Computed values

| Formula | Space group | Functional | Result |
|---|---|---|---|
| BiCr7O12 | C2/m | PBE+U | total magnetic moment per atom 1.05 μ_B/atom |
| Sr2MnTaO6 | Fm-3m | DFT-r2SCAN | formation enthalpy -3.06 eV per atom |